crystal	theory	result
TiSi2-type RuAl<sub>2</sub> (001)/rhombohedral TlBiS<sub>2</sub> (0001)	r2SCAN+rVV10 with HSE06 band edges	valence-band offset (RuAl<sub>2</sub> minus TlBiS<sub>2</sub>) 0.963 eV; conduction-band offset (RuAl<sub>2</sub> minus TlBiS<sub>2</sub>) 1.16 eV
cubic BeS (110)/cubic PtP<sub>2</sub> (110)	r2SCAN+rVV10 with HSE06 band edges	valence-band offset (BeS minus PtP<sub>2</sub>) -1.30 eV; conduction-band offset (BeS minus PtP<sub>2</sub>) 1.02 eV
F-43m GaAs(110) on R-3m CuInO2(11-20), fit 2	r2SCAN+rVV10 with HSE06 band edges	valence-band offset (GaAs minus CuInO<sub>2</sub>) 0.894 eV; conduction-band offset (GaAs minus CuInO<sub>2</sub>) 0.513 eV
P41212 TeO2(100) on C2/c Y2SiO5(11-1)	r2SCAN+rVV10 with HSE06 band edges	valence-band offset (TeO<sub>2</sub> minus Y<sub>2</sub>SiO<sub>5</sub>) 1.23 eV; conduction-band offset (TeO<sub>2</sub> minus Y<sub>2</sub>SiO<sub>5</sub>) -1.21 eV
Fm-3m BaO(100) on Fm-3m Mg2Ge(111)	r2SCAN+rVV10 with HSE06 band edges	valence-band offset (BaO minus Mg<sub>2</sub>Ge) -3.04 eV; conduction-band offset (BaO minus Mg<sub>2</sub>Ge) -0.230 eV
pyrochlore Lu<sub>2</sub>Sn<sub>2</sub>O<sub>7</sub> (110)/cubic CsAu (110)	r2SCAN+rVV10 with HSE06 band edges	valence-band offset (Lu<sub>2</sub>Sn<sub>2</sub>O<sub>7</sub> minus CsAu) -2.75 eV; conduction-band offset (Lu<sub>2</sub>Sn<sub>2</sub>O<sub>7</sub> minus CsAu) 0.629 eV
P63mc InN(11-20) on P42/mnm MnO2(110)	r2SCAN+rVV10 with HSE06 band edges	valence-band offset (InN minus MnO<sub>2</sub>) 0.473 eV; conduction-band offset (InN minus MnO<sub>2</sub>) -0.618 eV
monoclinic Cu<sub>2</sub>GeS<sub>3</sub> (010)/cubic InAs (110)	r2SCAN+rVV10 with HSE06 band edges	valence-band offset (Cu<sub>2</sub>GeS<sub>3</sub> minus InAs) 0.261 eV; conduction-band offset (Cu<sub>2</sub>GeS<sub>3</sub> minus InAs) 1.20 eV
cubic AlAs (110)/tetragonal Cu<sub>2</sub>S (100)	r2SCAN+rVV10 with HSE06 band edges	valence-band offset (AlAs minus Cu<sub>2</sub>S) 0.202 eV; conduction-band offset (AlAs minus Cu<sub>2</sub>S) 0.865 eV
cubic Rb<sub>2</sub>O (110)/cubic RbF (100), fit 2	r2SCAN+rVV10 with HSE06 band edges	valence-band offset (Rb<sub>2</sub>O minus RbF) 4.49 eV; conduction-band offset (Rb<sub>2</sub>O minus RbF) -0.507 eV
cubic K<sub>2</sub>SiF<sub>6</sub> (110)/orthorhombic Sr<sub>2</sub>Ta<sub>2</sub>O<sub>7</sub> (010)	r2SCAN+rVV10 with HSE06 band edges	valence-band offset (K<sub>2</sub>SiF<sub>6</sub> minus Sr<sub>2</sub>Ta<sub>2</sub>O<sub>7</sub>) -2.66 eV; conduction-band offset (K<sub>2</sub>SiF<sub>6</sub> minus Sr<sub>2</sub>Ta<sub>2</sub>O<sub>7</sub>) 3.19 eV
F-43m ScNiBi(110) on R-3m Sr3P2O8(01-12)	r2SCAN+rVV10 with HSE06 band edges	valence-band offset (ScNiBi minus Sr<sub>3</sub>P<sub>2</sub>O<sub>8</sub>) 4.42 eV; conduction-band offset (ScNiBi minus Sr<sub>3</sub>P<sub>2</sub>O<sub>8</sub>) -2.91 eV
hexagonal MoS<sub>2</sub> (0001)/orthorhombic MgSiN<sub>2</sub> (010)	r2SCAN+rVV10 with HSE06 band edges	valence-band offset (MoS<sub>2</sub> minus MgSiN<sub>2</sub>) 0.792 eV; conduction-band offset (MoS<sub>2</sub> minus MgSiN<sub>2</sub>) -3.35 eV
I-42m Cu2CdSnS4(001) on F-43m GaAs(110), fit 2	r2SCAN+rVV10 with HSE06 band edges	valence-band offset (Cu<sub>2</sub>CdSnS<sub>4</sub> minus GaAs) -0.355 eV; conduction-band offset (Cu<sub>2</sub>CdSnS<sub>4</sub> minus GaAs) -0.591 eV
P6322 BaAl2O4(0001) on P63/mmc MoSe2(0001)	r2SCAN+rVV10 with HSE06 band edges	valence-band offset (BaAl<sub>2</sub>O<sub>4</sub> minus MoSe<sub>2</sub>) -1.22 eV; conduction-band offset (BaAl<sub>2</sub>O<sub>4</sub> minus MoSe<sub>2</sub>) 3.02 eV
tetragonal BaHfN<sub>2</sub> (001)/cubic CdS (100)	r2SCAN+rVV10 with HSE06 band edges	valence-band offset (BaHfN<sub>2</sub> minus CdS) 1.48 eV; conduction-band offset (BaHfN<sub>2</sub> minus CdS) 1.51 eV